DFT results

Q: What does GGA-PBEsol give for a thin (110)-oriented layer of iron monoaluminide (approximately 8 Å thick, with Ti on the outermost Al sites)?
A: The average distance from each atom to its closest neighbor is 2.464 Å, the thickness t measured between outermost atomic centres is 6.159 Å and the separation between a replacement atom and the closest atom in the rest of the thin film is 2.462 Å.

Task: estimate the PBE+D3(BJ) result for Ga4TeSe2S (space group P2/m, monoclinic).
Answer: formation energy per atom -0.52 eV per atom